DFT results

Q: What does DD-RSH-CAM give for Sr3CdS4 in Pm-3m?
A: The calculated E<sub>g</sub> (direct) is 1.284 eV.

Q: What does DD-RSH-CAM give for CdBr<sub>2</sub> (cadmium bromide) in P3m1?
A: The calculated E<sub>g</sub> (direct) is 5.325 eV.
Experimentally, CdBr2 (R-3m) has a band gap of 4.5 eV.